{"compound": "Si2N2O", "space_group": "Cmc21", "system": "Al on Si's site next to P on Si's site, charge +1, spin 1/2, about C1 symmetry, nucleus: P with 1 O at 1.52 Å and 3 N at 1.64 to 1.65 Å, part of the defect, 4.05 Å from the atom with the most spin", "method": "DD-PBE0 on HSE06 geometries", "site spin magnetisation (Voronoi-cell integration) [electrons]": 0.000}
{"compound": "Si(100)-(2×1), with one Br on each dimer atom", "system": "etch step (*Si)2SiBr2 + HBr(g) → (*Si)SiBr3 + *SiH (HBr breaking the Si-Si back bond; once the site has reacted with 1 Br2), 1.18 nm² cell", "method": "r2SCAN+rVV10", "remark": "this method missed its lab check on barriers; a higher saddle may lie on the way; a lower path may exist; includes the strain of a crowded layer; one ligand starts as a bridge to another atom; other bonds change too; the saddle covers only a later part of the step; the saddle covers only part of the step", "backward reaction barrier [eV]": 1.86}
{"compound": "fivefold site of ScF3(100)", "system": "reaction Sc(C2H5)2* + F* → Sc vacancy + ScF(C2H5)2(g) at a top Sc atom (originally bonded to 5 F), surface unit cell of 1.62 nm²", "method": "HSE06-D3(BJ)//r2SCAN+rVV10", "remark": "not checked against measurements; includes a rearrangement of the surface; the vacancy's form may be peculiar to r2SCAN+rVV10", "desorption energy of the volatile etch product [eV]": 5.45}
{"compound": "reaction of SiHCl2I with HI to form SiCl2I2 and H2 in the gas phase", "method": "ωB97M-V//ωB97X-D3(BJ)", "Eckart tunneling correction factor for the highest transition state at 100 °C": 1.7, "Eckart tunneling correction factor for the highest transition state at 200 °C": 1.4, "Eckart tunneling correction factor for the highest transition state at 300 °C": 1.2, "Eckart tunneling correction factor for the highest transition state at 400 °C": 1.2}
{"compound": "diffusion of Mo within the plane of the Σ3 (111)/[1-10] symmetric tilt GB of FCC Rh", "method": "r²SCAN", "remark": "this method missed its lab check", "excess energy of Mo on a substitutional site over the most favorable Mo configuration there [eV]": 0.00, "relative energy of the substitutional Mo–vacancy pair on Rh sites, referenced to the most stable Mo state there [eV]": 1.46}
{"compound": "hydroxylated monoclinic HfO2(-111), with 2.3 terminal OH, 2.3 bridging OH and 2.3 H2O per nm²", "system": "O atom (bonded to H and C; accepting an H bond from O, donating 2 H bonds to O) of intact adsorbed acetylacetone (enol), coverage 0.76 per nm²", "method": "r2SCAN ΔSCF on r2SCAN+rVV10 geometries", "remark": "its lab check passed, but had no case like this; at best metastable, as a reacted form is lower", "O 1s binding energy (referenced to the vacuum level of the adsorbate-free surface, calibrated to one measured line) [eV]": 539.18, "EB(O 1s) − EB(substrate O 1s) [eV]": 4.44, "O 1s XPS shift due to initial-state effects, measured from the substrate's own peak [eV]": 3.11, "screening component of the substrate-referenced oxygen 1s binding-energy shift [eV]": 1.33}
{"compound": "TiB2", "space_group": "P6/mmm", "system": "AlB2-type, uniaxial tension along [0001], other stress components relaxed", "method": "GGA-PBEsol", "remark": "not checked against measurements; in r2SCAN an instability sets in before the peak", "engineering strain at the peak of the tensile stress–strain curve [%]": 35}
{"compound": "Os", "space_group": "P63/mmc", "system": "N migration by the interstitial mechanism", "method": "RPBE on rescaled r2SCAN geometries", "remark": "the same calculation in r2SCAN missed its lab check on diffusivities; reaching this path from the most stable site may cost more", "Em along [001] (no ZPE) [eV]": 1.10, "activation energy for migration parallel to [001] including r2SCAN zero-point energy [eV]": 1.07}
{"compound": "the aqueous cleavage of the Sn-O bond of Sn(OH)3-OZn(OH)(H2O)2 (a cluster model of an oxide of In, Ga, Zn or Sn, such as IGZO or ITO) by oxalic acid", "system": "3 further explicit waters, etchant at 1 mol/L, a path on which the metal first binds the new group", "method": "r2SCAN-D4/SMD//B3LYP-D4", "remark": "this method missed its lab check; includes the metal's uptake of water; the metal may hold too few waters; forms with a further bridge, which can be much lower, were left out", "product-complex free energy at 25 °C, referenced to the free reactants [kJ/mol]": -173.8}
{"compound": "the reaction Pt(CH3)(Cp)* → Pt(CH3)* + (Cp)* on Pt(111)", "method": "harmonic transition-state theory on optB88-vdW//rev-vdW-DF2", "remark": "the same calculation in rev-vdW-DF2 missed its lab check on barriers; the saddle has no imaginary mode on a rigid slab", "log10 of the reverse rate constant in s⁻¹ at 300 °C, per site at unit coverages": 9.0}
{"compound": "a-InZnO (In:Zn = 1:3)", "system": "O atom (bonded to 1 In and 3 Zn; 2.85 Å from the defect) at an O vacancy holding one H (charge +1; as H on metal; the missing O was bonded to 2 In and 2 Zn; nearest metals Zn at 1.9 Å, Zn at 2.2 Å, In at 2.4 Å, In at 2.4 Å and Zn at 3.1 Å)", "method": "r²SCAN", "remark": "not checked against measurements; a learned potential made the glass; without the cell's charged background, about 0.2 eV higher per unit of positive charge; with the core hole its sign may differ", "initial-state contribution to the O 1s binding energy shift from the average over O atoms in the defect-free film [eV]": 0.66, "initial-state O 1s core-level shift (CLS) from the same atom's binding energy in the pristine structure [eV]": 0.39}
{"compound": "transition state of the gas-phase protolysis Pt(MeCp)(CH3)(OH)2 + H2O → Pt(MeCp)(OH)3 + CH4", "system": "reaction path with 2S+1 = 1", "method": "ωB97X-D3(BJ)", "length of the developing hydrogen–carbon bond [Å]": 1.34, "MBO(H···C) for the bond being formed": 0.51}
{"compound": "a-GaZnO (Ga:Zn = 1:5)", "system": "Ga atom (bonded to 4 O at 1.81 to 1.87 Å) (the highest in coupling of 3 such), defect-free, melt-quenched sample 6", "method": "LAK on r2SCAN geometries", "remark": "such values missed their lab check; a learned potential made the glass", "⁷¹Ga quadrupole coupling C_Q (eQV_zz/h) [MHz]": 17.2}
{"compound": "cleavage of surface-bound SiF into adsorbed F and Si atoms on the Co/Si-terminated (110) facet of CoSi2", "method": "RPBE//rev-vdW-DF2", "Ea from the adsorbed reactant [eV]": 1.68}
{"compound": "bilayer model 2 of a-SiO2 on top of a-InGaZnO4", "system": "Si atom (bonded to 3 O at 1.60 to 1.63 Å and 1 N at 1.74 Å; bonded to the added N; 3.3 Å into the amorphous SiO2 from the interface) at an O vacancy with added N (charge +1; 1.6 Å into the amorphous SiO2 from the interface) in a stack", "method": "PBEsol ΔSCF on HSE06 geometries", "remark": "atoms' shifts narrowly missed their lab check; one small model of the interface; the frozen core made Si's shifts 12% too large in test molecules", "XPS binding-energy shift of Si 2p from the same atom's defect-free value [eV]": 0.99, "initial-state component of the Si 2p CLS vs. the same atom in the defect-free cell [eV]": 1.18, "contribution of final-state screening to the silicon 2p XPS shift compared with the same atom without the defect [eV]": -0.19}
{"compound": "cubic BAs", "space_group": "F-43m", "system": "Be on B's site next to C on As's site, in its lowest form at each charge", "method": "HSE", "remark": "the pair may not be bound; not checked against measurements", "double acceptor level (2-/-) above Ev [eV]": 0.50, "pressure coefficient of the (-1/-2) transition level relative to the valence band maximum [meV/GPa]": -1, "pressure derivative of the (-1/-2) level depth below the conduction-band minimum [meV/GPa]": -5}
{"compound": "I_S-doped wurtzite CdS (P63mc, 2.78% of S sites, 5.5×10²⁰ cm⁻³)", "system": "periodic supercell, dopant charge state q = 0, undoped r2SCAN+rVV10 cell parameters, site point group 3m", "method": "r²SCAN", "remark": "not checked against measurements", "mean bond distance between the iodine atom and its first neighbours [Å]": 2.950, "shortest nearest-neighbour bond length at the iodine atom [Å]": 2.941, "largest first-shell I–neighbor separation [Å]": 2.976, "I off-center displacement [Å]": 0.04, "mean NN distance dNN of the replaced atom (undoped host) [Å]": 2.534}
{"compound": "Ru2Al3", "space_group": "I4/mmm", "system": "Co diffusing by the vacancy mechanism, replacing aluminum, with an aluminum-site vacancy as its partner", "method": "PBEsol on r2SCAN geometries", "remark": "not checked against measurements; an upper bound; activation energies built on it missed their lab check", "in-plane migration barrier, (001) plane [eV]": 0.93, "upper limit on the migration energy for diffusion in all three dimensions [eV]": 3.15, "highest transition-state energy among the impurity hops, referenced to the ground-state impurity–vacancy complex [eV]": 0.49}
{"compound": "gaseous GaCl2(hmds)", "system": "name: (bis(trimethylsilyl)amido)dichlorogallium", "method": "ωB97X-D3(BJ)", "Ga–Cl distance (center to ligand) [Å]": 2.131, "distance between Ga and N [Å]": 1.813, "angle subtended at Ga by two Cl atoms [°]": 115, "smallest Cl–Ga–N valence angle [°]": 122, "largest Cl–Ga–N bond angle [°]": 123}
{"compound": "amorphous InGaZnO4 with 6.9 OH/nm²", "system": "reaction O-H* + O-SiH2I* → (O)2SiH2* + HI (later ligand exchange; following O-H* + SiH2I2 → O-SiH2I* + HI; the grafted Si is bonded to one O of the surface), surface cell area 1.16 nm²", "method": "r2SCAN+rVV10", "remark": "one patch of a glass that a learned potential made", "bond distance of the new Si-O bond in the product state [Å]": 1.63}
{"compound": "W", "space_group": "Pm-3n", "system": "I bound to a monovacancy, energetically preferred inequivalent W site, equilibrium vacancies, partial pressure of I2 1 bar, compound formation excluded", "method": "r2SCAN+rVV10 on rescaled r2SCAN geometries", "remark": "not checked against measurements", "log₁₀ solubility of I (I/host atomic ratio) at 100 °C": -71.4, "log₁₀ solubility of I (I/host atomic ratio) at 400 °C": -41.7, "log₁₀ solubility of I (I/host atomic ratio) at 800 °C": -27.8}
{"compound": "the gas-phase dissociative ionization e⁻ + Mo(CO)5(SMe2) → Mo(CO)4(SMe2) + CO⁺ + 2 e⁻", "method": "r2SCAN-D4//ωB97X-D3(BJ)", "remark": "not checked against measurements", "minimum energy thermochemically required for the reaction at 0 K [eV]": 15.48}
{"compound": "Ti2N", "space_group": "P42/mnm", "system": "I hopping between interstitial positions, along [001], where transport is fastest, 1 bar I2 atmosphere, treated as an ideal dilute solution without compound formation", "method": "PBEsol + harmonic transition-state theory on rescaled r2SCAN geometries and vibrations", "remark": "not checked against measurements; the lowest interstitial has a host atom off its site, which may take a high barrier to reach; in the undisturbed crystal it would dissolve less, bind to vacancies more strongly and perhaps move faster; the small cell strains the interstitial, raising its energy; the small cell strains the saddle, raising its energy; one saddle of the network is mostly a move of host atoms, with an assumed prefactor; reaching this path from the most stable site may cost more", "common logarithm of the permeability coefficient in atoms per metre per second at 100 °C": -75.1, "common logarithm of the permeability coefficient in atoms per metre per second at 400 °C": -34.3, "common logarithm of the permeability coefficient in atoms per metre per second at 800 °C": -15.3}
{"compound": "Zr", "space_group": "P63/mmc", "system": "K diffusing by the vacancy mechanism, replacing zirconium, with a zirconium-site vacancy as its partner", "method": "PBEsol on r2SCAN geometries", "remark": "not checked against measurements", "migration barrier in all three dimensions [eV]": 0.95, "highest transition-state energy among the impurity hops, referenced to the ground-state impurity–vacancy complex [eV]": 0.95, "vacancy–solute binding energy, positive for attraction [eV]": 0.61}